With r2SCAN+rVV10, we obtain for m-ZrO2 (P21/c) with 3.12% N and 3.12% Cl on the anion sublattice (Zr32O60N2Cl2 cell at its equilibrium lattice parameters) an effective number of nearest neighbors of Zr of 6.6, a mean bond length of zirconium atoms of 2.148 Å, an effective number of nearest neighbors of O of 3.4, a mean bond length of oxygen atoms of 2.149 Å, an effective number of nearest neighbors of N of 3.8 and a mean bond length of nitrogen atoms of 2.104 Å. Calculations on m-ZrO2 (P21/c) with 1.56% N and 1.56% H on the anion sublattice (Zr32O62NH cell at its equilibrium lattice parameters) with r2SCAN+rVV10 yield an effective number of nearest neighbors of Zr of 6.7, a mean bond length of zirconium atoms of 2.142 Å, an effective number of nearest neighbors of O of 3.4, a mean bond length of oxygen atoms of 2.143 Å, an effective number of nearest neighbors of H of 2.9 and a mean bond length of hydrogen atoms of 2.150 Å.